Calculated properties

When crystalline InGaZnO4 (R3m) at a substitutional Te doping level of 1.4×10²¹/cm³ (Ga-site fraction 11.1%) (crystal with Ga and Zn in separate layers, periodic array of neutral dopants, at the undoped r2SCAN lattice, second-lowest competing form, site symmetry 1) is calculated with DFT (r2SCAN) (remark: not checked against measurements), the energy relative to the preferred form with site symmetry m is 0.33 eV, the ⟨dNN⟩ around Te is 2.213 Å, the min. NN distance of Te is 2.031 Å, the longest first-neighbour distance around the tellurium atom is 2.910 Å and the displacement of the Te atom from its ideal lattice site is 0.46 Å.

When bulk GaN (P63mc) in which fluorine occupies 2.78% of the nitrogen positions (impurity density 1.2×10²¹ cm⁻³) (periodic array of neutral dopants, at the undoped r2SCAN lattice, second-lowest competing form, site symmetry m) is calculated with DFT (r2SCAN) (remark: not checked against measurements), the energy relative to the preferred form with site symmetry m is 0.08 eV, the ⟨dNN⟩ around F is 2.195 Å, the min. NN distance of F is 1.901 Å, the longest first-neighbour distance around the fluorine atom is 2.480 Å and the displacement of the F atom from its ideal lattice site is 0.86 Å.

We ran DFT (r2SCAN) on MgZnO2 (Pmc2₁) with 12.5% Ge substitution for Zn (2.6×10²¹ cm⁻³) (ordered alloy, periodic array of neutral dopants, at the undoped r2SCAN lattice, third-lowest competing form, site symmetry m) (remark: not checked against measurements) and found that its energy relative to the preferred form with site symmetry m is 0.47 eV, its ⟨dNN⟩ around Ge is 2.111 Å, its min. NN distance of Ge is 2.046 Å, its longest first-neighbour distance around the germanium atom is 2.172 Å and its displacement of the Ge atom from its ideal lattice site is 0.07 Å.

We ran DFT (r2SCAN) on 4H-SiC:Ti (P63mc, [Ti] = 1.3×10²¹ cm⁻³, 2.78% of C sites) (periodic array of neutral dopants, site beside 4 Si (quasi-cubic), at the undoped r2SCAN lattice, lowest competing form, site symmetry 3m) (remark: not checked against measurements) and found that its energy relative to the preferred form with site symmetry m is 0.70 eV, its ⟨dNN⟩ around Ti is 2.299 Å, its min. NN distance of Ti is 2.195 Å, its longest first-neighbour distance around the titanium atom is 2.610 Å and its displacement of the Ti atom from its ideal lattice site is 0.95 Å.